Calculated properties

According to PBEsol on r2SCAN geometries, amorphous AlN with one added Ni atom (charge 0, mean over cells) (remark: not checked against measurements; a learned potential made the glass; a lower path may be missing) has a migration energy barrier to a distance of 10 Å, referenced to the lowest site of 2.65 eV.